| Crystal | Case | Functional | Remark | Oxygen-17 quadrupolar coupling C_Q [MHz] |
|---|---|---|---|---|
| InGaZnO4 in a low-density amorphous state at 4.75 g/cm³ | O atom (bonded to 1 In, 1 Ga and 2 Zn; 2.61 Å from the defect) at an O vacancy (charge +2; the missing O was bonded to 1 In, 1 Ga and 2 Zn; nearest metals Zn at 2.0 Å, Ga at 2.1 Å, Zn at 2.1 Å, In at 2.9 Å and Zn at 3.1 Å) | HSE06 on r2SCAN geometries | such values missed their lab check; a learned potential made the glass | 2.99 |